DFT results

Crystal; Symmetry; Theory; Result
FeNiP; P-62m, #189; GGA-PBE; "maximum atomic magnetic moment μ_max 0.92 μ_B; spontaneous magnetization 0.38 T; Fermi-level spin polarization magnitude 74 %; magnetic energy difference ΔE = E_other − E_FM (lowest-energy other order) 20 meV per magnetic atom"
CaLaFeO4; I4mm, #107; r²SCAN+U; E_f -2.91 eV/atom
CoCrO2(OH)2; Pmc21; r²SCAN+U+rVV10; "maximum atomic magnetic moment μ_max 2.41 μ_B; spontaneous magnetization 0.00 T; magnetic energy difference ΔE = E_other − E_FM (lowest-energy other order) -13 meV per magnetic atom"
TlHg2SbTe4; R-3m, #166; r²SCAN+rVV10; magnetic moment 0.00 μB/atom